DFT results

1. Mg substituting for Ru at the Σ3 (112)[1-10] symmetric tilt grain boundary in CsCl-type RuAl, 4.59 solute atoms per nm²: DFT (r2SCAN) (remark: the solute changed the boundary's structure) d_min(Mg-Al) 2.57 angstrom, d_min(Mg-Ru) 2.59 angstrom, Bader charge of the Mg solute 1.58 e, expansion normal to the boundary relative to the clean boundary 0.09 angstrom
2. Σ5 (210)[001] symmetric tilt grain boundary of Cu3Au-type Al3Sc with substitutional Mg on Sc sites, segregant areal density 2.68 nm^-2: DFT (r2SCAN) d_min(Mg-Al) 2.87 angstrom, expansion normal to the boundary relative to the clean boundary -0.01 angstrom